DFT results

GeSi3 (space group R3m), (11-20) surface, 5.8 Å film, hydrogen-capped | AM05 | calculated band gap 1.43 eV
AsNbP3Ta3 (space group Cm, no. 8) | GGA-PBE | calculated band gap 0.00 eV
GaO3Ti (space group R3c, no. 161) | GGA-PBE | calculated band gap 0.00 eV
Ga2AlInAsSb3 (space group Cm) | r2SCAN+rVV10 | calculated band gap 0.28 eV
AgCu2Sn (space group P21/m), (100) surface, 10.0 Å film | GGA-PBE | calculated band gap 0.00 eV
Pd4Au3Ag2In3 (space group Imm2) | r²SCAN | calculated band gap 0.00 eV
SnS2, sheet | HSE | calculated band gap 2.46 eV
HfO8TiZr2 (space group P-1, no. 2) | PBE0 | calculated band gap 4.89 eV